First-principles data

formula & symmetry & case & method & result \\
\hline
Cu1 Y1 Zn1 & No. 157 & Al(Zn) defect, 1 in 9 & PBEsol & DOS near E_F (about ±0.4 eV) 0.687 states/eV per atom \\
Ga1 Pd2 Sr1 Zn1 & No. 119 & - & LDA & DOS near E_F (about ±0.4 eV) 0.432 states/eV per atom \\
TiNb4WC4 & P-1 & - & HSEsol & DOS near E_F (about ±0.4 eV) 0.318 states/eV per atom \\
Al5 Pd1 Y3 & No. 157 & V(Al)⁰ defect (6-fold site), 27-atom cell & vdW-DF2 & DOS near E_F (about ±0.4 eV) 0.441 states/eV per atom \\
Ga1 Rh2 V1 & No. 123 & Ga(Rh)⁰ defect, 32-atom cell & TM & DOS near E_F (about ±0.4 eV) 0.633 states/eV per atom \\
Ga3 Ni1 Rh2 & No. 123 & V(Rh)⁰ defect, 24-atom cell & PBEsol & DOS near E_F (about ±0.4 eV) 0.452 states/eV per atom \\
Si4 V1 W1 & No. 123 & Ge(Si) defect (next to 5 Si, 1 V and 4 W), 1 in 16 & PBEsol & DOS near E_F (about ±0.4 eV) 0.311 states/eV per atom \\
Cr1 N3 Ti1 W1 & No. 156 & Ni(Cr) defect, 1 in 4 & r2SCAN & DOS near E_F (about ±0.4 eV) 0.348 states/eV per atom; spin polarisation near the Fermi level 23.53 %; net spin magnetic moment per cell 6.684 μB; maximum atom-resolved spin moment 2.382 μB \\